At the r2SCAN+rVV10 level, the etch step (*Si)2SiI2 + I(g) → (*Si)SiI3 + *Si• (I• breaking the Si-Si back bond; once the site has reacted with 1 HI) on mono-H-terminated Si(100)-(2×1) (one H bonded to each dimer atom) (cell area 1.18 nm²) (remark: without the halogen atom's spin-orbit coupling) shows a zero-point energy contribution to the adsorption energy prior to reaction of 0.01 eV.
At the r2SCAN+rVV10 level, the etch step *Zn + *OH + HF(g) → *Zn-F + H2O(g) (HF turning OH into H2O, with its F going to Zn) on OH-terminated a-InGaZnO4, 6.9 OH/nm² (cell area 1.16 nm²) (remark: one patch of a glass that a learned potential made; the surface is metastable, as it has a lower form) shows a zero-point energy contribution to the adsorption energy prior to reaction of 0.04 eV and a reaction ZPE change, ΔZPE_rxn (separated products minus separated reactants) of 0.01 eV.